Within DFT-LDA, SnPb2GeSe4 in P4/mmm (remark: doubtful: the cell and its end members may not have kept one structure) is found to have an excess enthalpy over a mechanical mixture of Pm-3m SnPb3Se4 and Pm-3m SnGe3Se4 of 35.63 meV/atom.